Calculated properties

Task: estimate the DFT-LDA result for tetragonal HfTa3Cr8 in P-4m2.
Answer: density of states within about 0.4 eV of the Fermi energy 0.945 states/eV per atom

Q: What does DFT (r2SCAN) give for SrY2Ag2Au in I4mm?
A: The density of states within about 0.4 eV of the Fermi energy is 0.645 states/eV per atom and the highest Γ-point phonon frequency of the simulation cell is 156.0 1/cm.

Task: estimate the MS2 result for hcp aluminium in P6_3/mmc.
Answer: density of states within about 0.4 eV of the Fermi energy 0.403 states/eV per atom

Q: What does hybrid DFT (HSE06) give for Ti2SeO in P-62m?
A: The density of states within about 0.4 eV of the Fermi energy is 0.104 states/eV per atom and the highest Γ-point phonon frequency of the simulation cell is 446.4 1/cm.

Task: estimate the HSEsol result for Ta2NbMo3 in P4/mmm.
Answer: density of states within about 0.4 eV of the Fermi energy 0.587 states/eV per atom

Task: estimate the DFT (r2SCAN) result for LaNb2Ru3 in P4/mmm.
Answer: density of states within about 0.4 eV of the Fermi energy 0.602 states/eV per atom and highest Γ-point phonon frequency of the simulation cell 266.9 1/cm

Q: What does optPBE-vdW give for Mo3WIr2Ni2 in Fmm2?
A: The density of states within about 0.4 eV of the Fermi energy is 0.790 states/eV per atom and the Mo2IrNi–W2IrNi mixing energy (Pmmm endmembers as reference) is -2.000 meV/atom.

Q: What does DFT (r2SCAN) give for monoclinic TaIr5 in P2/m?
A: The density of states within about 0.4 eV of the Fermi energy is 0.629 states/eV per atom and the highest Γ-point phonon frequency of the simulation cell is 209.6 1/cm.

Q: What does hybrid DFT (HSE06) give for tetragonal RuCo2NiSi8 in P4/mmm (remark: doubtful)?
A: The density of states within about 0.4 eV of the Fermi energy is 0.240 states/eV per atom.

Task: estimate the DFT-LDA result for orthorhombic Hf6ZnAg5 in Cmm2.
Answer: density of states within about 0.4 eV of the Fermi energy 0.501 states/eV per atom

Task: estimate the DFT (r2SCAN) result for Pb2Se3S in R-3m.
Answer: density of states within about 0.4 eV of the Fermi energy 0.577 states/eV per atom, highest Γ-point phonon frequency of the simulation cell 243.3 1/cm and PbS2–PbSe2 mixing energy (Fd-3m endmembers as reference) 0.773 meV/atom

Q: What does DFT-LDA give for tetragonal ordered WTiGe1.5Si2.5 in P4mm?
A: The density of states within about 0.4 eV of the Fermi energy is 0.343 states/eV per atom.